Calculated properties

Within SevenNet-l3i5 (machine-learned potential), trigonal intermetallic Co₇SnAl₄ [P3̄m1] is found to have a formation enthalpy of -0.28 eV atom⁻¹.
Within PBE0, hexagonal RbYbSe₂ (rubidium ytterbium selenide) [P6₃/mmc] (remark: 4f levels left out) is found to have a calculated band gap E_g of 3.57 eV.
Within PBEsol0, rhombohedral RbZnCdBO₃Cl₂ [R3] (at 0.5 GPa) is found to have a calculated band gap E_g of 5.45 eV.
Within DFT (PBEsol), orthorhombic intermetallic LaCe₂In₂ [Imm2] is found to have an average volume per atom of 28.6 Å3/atom.